First-principles data

Q: What does DD-RSH-CAM give for interstitial Co in rhombohedral BaTiO3 (R3m) (remark: a lower state may be missing; a further charge may be stable; this method missed its lab check)?
A: The lowest stable charge state q is -1 e.

Q: What does DD-RSH-CAM give for rhodium incorporated on the tantalum sublattice (Rh_Ta) in LiNbO3-type TaLiO₃ (remark: a further charge may be stable)?
A: The lowest stable charge state q is -4 e.

Q: What does r²SCAN with HSE06 band edges give for cobalt incorporated on the aluminum sublattice (Co_Al) in YAG (Al₅Y₃O₁₂) (No. 230) (on the 16a site with 6 O neighbours at a mean 1.92 Å) (remark: a charge may not be stable; the carriers may be the host's own; a further charge may be stable; this method missed its lab check)?
A: The lowest stable charge state q is -2 e.

Task: estimate the DD-RSH-CAM result for scandium incorporated on the boron sublattice (Sc_B) in zinc-blende BP.
Answer: lowest stable charge state q 0.00 e

Q: What does HSE06 hybrid DFT give for interstitial chlorine (Clᵢ) in AlN (remark: a lower state may be missing; a further charge may be stable; this method missed its lab check)?
A: The lowest stable charge state q is -1 e.

Task: estimate the HSE06 hybrid DFT result for Be on Mg's site in MgAl2O4 spinel (Fd-3m).
Answer: lowest stable charge state q 0.00 e

Task: estimate the DD-RSH-CAM result for Ta on Al's site in Ga7AlAs8 (F-43m) (an ordered alloy).
Answer: lowest stable charge state q 0.00 e

Task: estimate the r²SCAN+rVV10 with HSE06 band edges result for tungsten incorporated on the lead sublattice (W_Pb) in rock-salt PbSe (remark: a lower state may be missing; a further charge may be stable; this method missed its lab check).
Answer: lowest stable charge state q 0.00 e

Q: What does HSE06 hybrid DFT give for niobium incorporated on the germanium sublattice (Nb_Ge) in triclinic Ge₄Se₃S (No. 2) (an ordered alloy, on the 2i site with 1 S + 2 Se neighbours at a mean 2.53 Å)?
A: The lowest stable charge state q is -1 e.

Task: estimate the DD-RSH-CAM result for bromine incorporated on the nitrogen sublattice (Br_N) in cubic BN (No. 216) (remark: a charge may not be stable).
Answer: lowest stable charge state q -2 e

Task: estimate the r²SCAN with HSE06 band edges result for interstitial chromium (Crᵢ) in cubic Al₃InAs₄ (No. 215) (an ordered alloy) (remark: a lower state may be missing; a further charge may be stable).
Answer: lowest stable charge state q 0.00 e

Q: What does HSE06 hybrid DFT give for palladium incorporated on the scandium sublattice (Pd_Sc) in cubic Sc₂O₃ (on the 8a site with 6 O neighbours at a mean 2.12 Å) (remark: a further charge may be stable)?
A: The lowest stable charge state q is -3 e.

Q: What does HSE06 hybrid DFT give for interstitial nickel (Niᵢ) in triclinic Ge₄SeS₃ (No. 2) (an ordered alloy) (remark: a lower state may be missing; a charge may not be stable; a further charge may be stable; this method missed its lab check)?
A: The lowest stable charge state q is -2 e.

Q: What does HSE06 hybrid DFT give for strontium incorporated on the aluminum sublattice (Sr_Al) in cubic AlGa₃P₄ (No. 215) (an ordered alloy) (remark: not checked against measurements)?
A: The lowest stable charge state q is -1 e.

Task: estimate the HSE06 hybrid DFT result for interstitial tantalum (Taᵢ) in rhombohedral Bi₃SbTe₆ (No. 166) (an ordered alloy) (remark: a lower state may be missing; a further charge may be stable; this method missed its lab check).
Answer: lowest stable charge state q 0.00 e

Task: estimate the r²SCAN with HSE06 band edges result for ruthenium incorporated on the gallium sublattice (Ru_Ga) in luzonite-type AlGa₃As₄ (an ordered alloy) (remark: a charge may not be stable).
Answer: lowest stable charge state q -2 e